Computed values

Q: What does r²SCAN on r²SCAN+rVV10 geometries give for a free-standing (111) film of 6 cation layers cut from monoclinic (P21/c) ZrO2 (bare, doped with 1 La for Zr and 1 interstitial H per 49 Å² cell, dopants in the second cation layer) (remark: not checked against measurements)?
A: The dissolution energy of hexagonal La2O3 together with H2O (displaced host cations form monoclinic ZrO2) is -0.077 eV per La and the doping-induced change in the vacuum level difference (dopant-side surface minus opposite surface) is 0.02 eV.

Q: What does LDA on r²SCAN+rVV10 geometries give for a free-standing (001) film of 6 cation layers cut from monoclinic (P21/c) Hf0.5Zr0.5O2 (Hf and Zr in alternate planes, 2×1 cell, bare, doped with 2 La for Hf and 1 O vacancy per 53 Å² cell, dopants in the middle layers) (remark: not checked against measurements)?
A: The La solution energy with hexagonal La2O3 as reactant and monoclinic HfO2 as product is 0.308 eV per La.

Q: What does r²SCAN on r²SCAN+rVV10 geometries give for a T-phase (P42/nmc) HfO2 (101) film with 6 layers of metal ions and vacuum on both sides (indexed on a 3.6 × 3.6 × 5.2 Å cell, with 2 H2O taken up on each face, doped with 1 La for Hf and 1 interstitial H per 45 Å² cell, dopants in the outermost cation layer at the face with the lower vacuum level before doping) (remark: not checked against measurements; includes the doped film's leaving its phase)?
A: The dissolution energy of hexagonal La2O3 together with H2O (displaced host cations form monoclinic HfO2) is -1.890 eV per La.